{"formula": "LuCrO4", "sg": "C2/c", "xc": "r2SCAN meta-GGA", "net magnetic moment [μB/atom]": 0.2}